ScCuRbF6 (P312) by MS-B86bl (remark: doubtful: the average over energy may be far from the value at the Fermi level itself, and can even change the other way) -> N(E) within ~0.2 eV of EF 0.619 states/eV per atom
Ni3GeS4 (Pc) by PET-OMat-S (machine-learned potential) -> atomic volume 16.9 Å³/atom
CrZr6Sb2 (P-62m) by DFT (PBEsol) -> N(E) within ~0.2 eV of EF 0.895 states/eV per atom, Voigt–Reuss–Hill shear modulus 50.92 GPa, aggregate Young's modulus Y (VRH) 133.8 GPa, single-crystal elastic constant C11 183.1 GPa, single-crystal elastic constant C12 110.5 GPa, single-crystal elastic constant C13 82.89 GPa
TiBaP2 (R-3m), in the unit cell of BaHfP2 by SCAN+rVV10 -> N(E) within ~0.2 eV of EF 0.214 states/eV per atom, Fermi velocity averaged over the Fermi surface 4.535 10⁵ m/s
SnAgNi4 (C2/m) by SevenNet-0 (machine-learned potential) -> bulk modulus K 137 GPa
Ga2PdMn (P4/mmm) by MACE-MPA-0 (machine-learned potential) (remark: not the ground state) -> heat of formation -0.35 eV atom⁻¹
2H-TaLiS2, -0.5% [1-100] uniaxial strain by PET-OMAD-S (machine-learned potential) -> atomic volume 15.2 Å³/atom
Nb7Ta4 (P-1), biaxially strained by -0.5% in the (001) plane by DFT (PBEsol) -> calculated band gap Eg 0.00 eV
Cr2Co3Ir3 (Fmmm), +0.75% uniaxial strain along [100] by DFT (PBEsol) (remark: doubtful) -> atomic volume 12.0 Å³/atom
MnNaCs2H6 (P-3m1), biaxially strained by +3% in the (0001) plane by B1WC -> largest local magnetic moment (spin contribution) 2.107 μ_B
cadmium cyanamide (R-3m), +2.4% [11-20]/[0001] shear strain by HSE06 hybrid DFT -> calculated band gap Eg 3.58 eV
Mg2Sn3SeTe4 (R3m) by r2SCAN meta-GGA (remark: doubtful: it includes the strain energy of another functional's geometry) -> heat of formation -0.56 eV atom⁻¹
AlMgCuSe3 (Cm) by SG4 -> θD from the mean sound velocity 254.0 K
Au6La2Si (P-3m1) by vdW-DF3-opt2 -> atomic volume 21.2 Å³/atom
Pb3Si2C3 (Fmm2) by OFR2 -> atomic volume 19.3 Å³/atom
Ga4CdO7 (C2/c) by DFT (PBEsol) -> heat of formation -1.81 eV atom⁻¹
K2Mg2SbBi (P4mm) by DFT (PBEsol) -> bulk modulus K 23 GPa
Ni3Ru3IrMo (P-4m2) by v2-sregTM -> calculated band gap Eg 0.00 eV
CdBaO2 (P4/nmm) by PBEsol+D3(BJ) -> CBM effective mass 0.24 m0
ordered SnSe0.75Te0.25 (Cmmm) by WC (remark: doubtful: it includes the strain energy of another functional's geometry) -> heat of formation -0.39 eV atom⁻¹
RuLiCs2C6N6 (Fm-3m) by MS1 -> atomic volume 19.6 Å³/atom
Pt6NiFe5 (Immm) by SevenNet-l3i5 (machine-learned potential) (remark: not the ground state; without LO-TO splitting) -> maximum zone-center phonon frequency (no LO-TO splitting) 253 1/cm
GaHf4Se8 (F-43m) by SevenNet-0 (machine-learned potential) -> heat of formation -1.18 eV atom⁻¹
Mo6Ti7 (R-3m) by SevenNet-l3i5 (machine-learned potential) -> Voigt–Reuss–Hill shear modulus 28.69 GPa, aggregate Young's modulus Y (VRH) 81.47 GPa, single-crystal elastic constant C11 229.7 GPa, single-crystal elastic constant C12 159.7 GPa, single-crystal elastic constant C13 138.7 GPa, single-crystal elastic constant C33 200.7 GPa